Calculated properties

crystal & case & functional & remark & result \\
\hline
single Li atom on free-standing monolayer 1H-WSe$_{2}$ with one Se of the top layer substituted by O & where it lands from above & r²SCAN+rVV10 & - & q$_{Bader}$(Li) 0.92 e; d$_{min}$(Li–O) 1.83 Å; d$_{min}$(Li–Se) 2.67 Å; d$_{min}$(Li–W) 2.85 Å \\
the Si adatom on Si-terminated C49 ZrSi2(021) & ideal cut & r²SCAN + transition-state theory with r²SCAN vibrations & this method missed its lab check on pure metals' adatoms; another, rearranged cut of this plane is lower; this ideal face wouldn't be stable in equilibrium & log10 of the defect diffusivity along [100] in cm²/s at 300 °C -4.3 \\